Computed values

- ordered Mg0.8Zn0.2S in R3m, rhombohedral, lattice fixed to that of Mg4ZnSe5: DFT (LDA) computed smallest direct gap 1.874 eV
- PNO in P32: RS-DDH computed smallest direct gap 8.675 eV
- Cd2OTe in I-42d, tetragonal: r2SCAN+D3(BJ) (remark: doubtful: the gap is so narrow that the bands may be crossed or inverted) computed smallest direct gap 0.222 eV
- CsYHgBr6 in P312, trigonal, under an applied pressure of 3 GPa: r2SCAN+D3(BJ) computed smallest direct gap 2.382 eV
- chalcopyrite LiInS2 in I-42d: hybrid DFT (HSE06) computed smallest direct gap 3.275 eV; vs measured: LiInS2 (orthorhombic, Pna21): band gap 3.57 eV (direct)
- ZrSiO4 in I41/amd, tetragonal: M11-L computed smallest direct gap 5.207 eV
- ScGaAl2N4 in Cmmm, orthorhombic, under an applied pressure of 16 GPa: TASK computed smallest direct gap 3.198 eV
- SnTl2Se2O8 in R-3m, rhombohedral: hybrid DFT (HSE06) computed smallest direct gap 4.373 eV
- MgZn5CdS7 in Cm, monoclinic: evGW0@r2SCAN computed smallest direct gap 3.470 eV
- CdHg2ZnS4 in I-42m, tetragonal: optB88-vdW computed smallest direct gap 0.407 eV
- TiSi2C3 in Pmm2, orthorhombic: DFT (LDA) computed smallest direct gap 1.198 eV
- Na2InGaS4 in I-4, tetragonal, lattice fixed to that of Na2InGaSe4: DFT (r2SCAN) computed smallest direct gap 2.425 eV
- Sr2AgAs in Fm-3m, cubic, lattice fixed to that of Ba2AgAs: PBE0 computed smallest direct gap 0.771 eV
- AsPO2F6 in P-1, at 4 GPa: PBE0-1/3 computed smallest direct gap 9.148 eV
- Cs2ThSnS4 in P2/m: HISS+SOC computed smallest direct gap 2.391 eV
- In2AlAs2Sb in P3m1, trigonal, lattice fixed to that of In2AlP2Sb: DFT (r2SCAN) (remark: doubtful: the gap is so narrow that the bands may be crossed or inverted) computed smallest direct gap 0.125 eV